DFT results

rock-salt InN, (0 0 1) surface plane, 9.3 Å thick film; PBEsol; E<sub>surf</sub>: 0.93 J m-2
monoclinic CoCu (space group P2/m, #10), (0 0 1) surface plane, 12.1 Å thick film; WC (remark: doubtful: it includes the strain energy of another functional's geometry); E<sub>surf</sub>: 2.31 J m-2
D022 Pd<sub>3</sub>In, (1 0 0) surface plane, 6.1 Å thick film; PBEsol; E<sub>surf</sub>: 1.65 J m-2
monoclinic ordered Sc<sub>0.75</sub>Al<sub>0.25</sub>N (space group P2<sub>1</sub>/m, #11), (0 1 0) surface plane, 4.6 Å thick film; SCAN (remark: doubtful: it includes the strain energy of another functional's geometry); E<sub>surf</sub>: 2.99 J m-2
Co (space group Fm-3m), (111) surface, 10.0 Å film; RPBE (remark: doubtful: it includes the strain energy of another functional's geometry); E<sub>surf</sub>: 2.50 J m-2; vs measured: Co (Fm-3m): mean surface energy = 2.282 J/m² (high temperature, near melting point)
ThSi2-type BaGe<sub>2</sub> (space group I4<sub>1</sub>/amd, #141), (1 1 0) surface plane, 8.4 Å thick film; PET-OMat-S (machine-learned potential); E<sub>surf</sub>: 0.45 J m-2
rock-salt ScN (space group Fm-3m), (001) surface, 11.3 Å film; PET-OMAD-S (machine-learned potential); E<sub>surf</sub>: 1.36 J m-2
B19 WIr, (1 0 0) surface plane, 8.9 Å thick film; PBEsol; E<sub>surf</sub>: 3.02 J m-2
orthorhombic CaBr<sub>2</sub>, (0 0 1) surface plane, 10.8 Å thick film; optB86b-vdW (remark: doubtful: it includes the strain energy of another functional's geometry); E<sub>surf</sub>: 0.48 J m-2
cubic Ta (space group Im-3m, #229), (1 1 0) surface plane, 13.9 Å thick film; rSCAN (remark: doubtful: it includes the strain energy of another functional's geometry); E<sub>surf</sub>: 2.46 J m-2; vs measured: Ta (bcc, Im-3m): mean surface energy = 2.8 J/m²
sinoite (Si<sub>2</sub>N<sub>2</sub>O), (1 1 0) surface plane, 4.7 Å thick film; PET-OMat-S+D3(BJ) (machine-learned potential); E<sub>surf</sub>: 2.06 J m-2
orthorhombic ordered Hf<sub>0.5</sub>Ti<sub>0.5</sub>Si (space group Pmn2<sub>1</sub>, #31), (1 0 0) surface plane, 3.7 Å thick film; r2SCAN (remark: doubtful: it includes the strain energy of another functional's geometry); E<sub>surf</sub>: 2.03 J m-2
rhombohedral In<sub>3</sub>Ga<sub>2</sub>P<sub>4</sub>As (space group R3m, #160), (11-20) surface plane, 6.2 Å thick film; LDA (remark: doubtful: it includes the strain energy of another functional's geometry); E<sub>surf</sub>: 0.85 J m-2
orthorhombic MgGeN<sub>2</sub>, (1 0 0) surface plane, 13.8 Å thick film; PBE+D3 (remark: doubtful: it includes the strain energy of another functional's geometry); E<sub>surf</sub>: 1.99 J m-2
cubic ZrN, (0 0 1) surface plane, 11.4 Å thick film; PET-OMat-S (machine-learned potential); E<sub>surf</sub>: 1.21 J m-2
Ni2SbAs (space group P-6m2), (11-20) surface, 11.3 Å film; PBEsol; E<sub>surf</sub>: 1.11 J m-2
face-centered cubic Pd, (0 0 1) surface plane, 11.7 Å thick film; PBEsol; E<sub>surf</sub>: 1.93 J m-2; vs measured: Pd (fcc, Fm-3m): mean surface energy = 2.1 J/m²
trigonal ordered Mg<sub>0.5</sub>Zn<sub>0.5</sub>Se (space group P3m1, #156), (11-20) surface plane, 8.2 Å thick film; PBEsol; E<sub>surf</sub>: 0.39 J m-2
trigonal In<sub>2</sub>GaPAs<sub>2</sub> (space group P3m1, #156), (11-20) surface plane, 4.2 Å thick film; MACE-MPA-0 (machine-learned potential); E<sub>surf</sub>: 0.45 J m-2
tetragonal FeNiB<sub>2</sub> (space group I-4m2, #119), (1 0 0) surface plane, 5.9 Å thick film; PBE; E<sub>surf</sub>: 2.78 J m-2
monoclinic CoPd (space group C2/m, #12), (1 0 0) surface plane, 4.4 Å thick film; PBE; E<sub>surf</sub>: 1.54 J m-2
orthorhombic W<sub>2</sub>MoSi<sub>6</sub> (space group C222, #21), (0 0 1) surface plane, 13.2 Å thick film; PET-OMAD-S (machine-learned potential); E<sub>surf</sub>: 1.89 J m-2
2H-CuScO<sub>2</sub>, (11-20) surface plane, 8.1 Å thick film; PBE; E<sub>surf</sub>: 0.99 J m-2
rhombohedral NaTaO<sub>3</sub> (space group R3c, #161), (11-20) surface plane, 11.0 Å thick film; r2SCAN; E<sub>surf</sub>: 1.24 J m-2